Computed values

Compound, Symmetry, System, Functional, Remark, Result
Mo4SSeTe6, Pm, uniaxial [010] strain of +0.75%, HSE06@PBE, -, calculated band gap 1.0 eV
Sr2ZrSnO6, P4/mmm, -, SevenNet-l3i5 (machine-learned potential), -, bulk modulus 150 GPa
SrVP2, I4/mmm, -, PET-OMat-S (machine-learned potential), without LO-TO splitting, highest zone-center phonon frequency 390 cm⁻¹
HfZrO4, R-3m, at 6 GPa, AM05, -, volume 11 Å³ per atom
L11 NiCu, R-3m, -, PW91, -, mean Fermi velocity 3.521 10⁵ m/s; largest spin moment on one atom 0.000 μB
InGa3Se2S2, P3m1, -0.75% biaxial strain in the (0001) plane, PBE+D3(BJ), -, calculated band gap 1.1 eV
CuAuGa2Se4, I-4, -, SevenNet-l3i5 (machine-learned potential), -, formation energy -0.4 eV per atom
HfTiC, R3m, -, GGA-PBE, -, density of states within about 0.2 eV of the Fermi level 0.617 states/eV per atom; mean Fermi velocity 3.122 10⁵ m/s
MgCr2S4, Fd-3m, on the lattice of CdCr2S4, MACE-MPA-0 (machine-learned potential), without LO-TO splitting, highest zone-center phonon frequency 336 cm⁻¹
Li3Co2CuO6, C2/m, -, WC, -, net magnetic moment 0.2 μB per atom
MgNi4O8, R-3m, -, GGA-PBEsol, -, density 4.870 g/cm³; mean distance to the nearest neighbour 1.898 Å; lattice constant a 5.679 Å; lattice constant c 14.18 Å; mean distance from the Ni site to its 6 nearest neighbours 1.911 Å
Lu2GaBiO6, P-6m2, -, GGA-PBEsol, doubtful: it includes the strain energy of another functional's geometry, formation energy -2.6 eV per atom
FeSbO4, Cmmm, -, rSCAN, -, net magnetic moment 0.0 μB per atom
perovskite RbMnF3, -, biaxially strained by +1.6% in the (001) plane, CHGNet 0.3.0+D3(BJ) (machine-learned potential), -, "energy relative to the unstrained cell 3.043 meV/atom; mean in-plane stress, positive in tension 1.860 GPa"
Hg2TeS, P4/mmm, -, MACE-MPA-0 (machine-learned potential), doubtful: it relaxed to a cell whose proportions differ from the given one's by over 8%, formation energy 0.3 eV per atom
VCrSe2, C2/m, uniaxial [010] strain of +1.2%, PET-OMat-S (machine-learned potential), -, volume 18 Å³ per atom
Sc2Ge2S5, -, sheet, HSEsol, -, electron affinity 4.9 eV
Al4PAs2Sb, Amm2, -, HSE, -, calculated band gap 1.4 eV
hcp Os, -, under 7.5 GPa, GGA-PBEsol, -, change in volume -1.617 %
Li2TaNbO6, R-3, -, GGA-PBE, -, formation energy -2.6 eV per atom
antifluorite K2ReBr6, Fm-3m, +2.4% biaxial strain in the (001) plane, CHGNet 0.3.0 (machine-learned potential), not the ground state, "energy relative to the unstrained cell 0.744 meV/atom; mean in-plane stress, positive in tension 0.137 GPa"
PbTi2SnS6, P4/mmm, -, GGA-PBE, -, volume 22 Å³ per atom
Pd2TiNiGe2, P-6m2, -, PET-OMat-S (machine-learned potential), -, formation energy -0.4 eV per atom
Pb2AsVO6, Amm2, -, WC, -, mean electron effective mass 2.09 electron masses